Computed values

We ran PBE on neutral antisite Au on the Mn sublattice (AuMn) in MnAu$_2$ in I4/mmm, No. 139 (cell size N$_{atoms}$ = 27) and found that its average displacement of first-nearest-neighbor atoms away from the defect site is 0.041 angstrom and its maximum displacement of a host atom from its unrelaxed position is 0.052 angstrom.

We ran RPBE on YSc3AlInN6 in Pmm2 (remark: doubtful: it includes the strain energy of another functional's geometry) and found that its enthalpy of formation is -1.27 eV atom⁻¹.

When a neutral N vacancy defect (VN) (site 6 of 8) in In$_3$Al$_5$N$_8$ in Pm, No. 6 (cell size N$_{atoms}$ = 32) is calculated with PBEsol, the calculated gap between the highest occupied and lowest unoccupied levels is 0.000 eV.

We ran PBE+D3(BJ) on Ta on the Mo site (TaMo) in W$_2$MoS$_6$ in P1, No. 1 (1 of 4 replaced) and found that its calculated maximum gap around the Fermi energy is 0.793 eV and its calculated gap between the highest occupied and lowest unoccupied levels is 0.000 eV.